Computed values

NbNiO6Sr2 [Fm-3m]
functional: r²SCAN
largest local magnetic moment (spin contribution): 1.080 μ_B